Calculated properties

formula; space group; case; theory; calculated lowest direct band-gap energy E_dir [eV]
Na₂SrPbCl₆; R3, #146; strained +2.25% in shear between [112̄0] and [11̄00]; LDA; 4.134
RbGe; P6̄2m, #189; -; GW (G0W0@PBEsol); 2.256
AlGa3SbAs3; Pm; -; B1WC; 0.959
K₃AuO₂; Ibam, #72; -; revM11; 8.327